First-principles data

Experimentally, CrN (orthorhombic, Pnma) has an ordered moment of 2.4 μB (for Cr). According to SCAN+rVV10, CrN (space group I4/mmm) has a maximum spin magnetic moment on a single atom of 2.616 Bohr magnetons. At the HLE17 level, NaCrTiS4 (space group Cm) (at 5 GPa) shows a maximum spin magnetic moment on a single atom of 3.223 Bohr magnetons. At the HLE17 level, Cs2MoF5 (space group P4/mmm) ((001) biaxial strain, ε = +0.75%) (remark: not the ground state) shows a maximum spin magnetic moment on a single atom of 2.664 Bohr magnetons. At the PBEsol+SOC level, K2FeGeTe4 (space group I-42m) shows a maximum spin magnetic moment on a single atom of 3.229 Bohr magnetons and a largest orbital moment magnitude on any atom of 0.096 Bohr magnetons.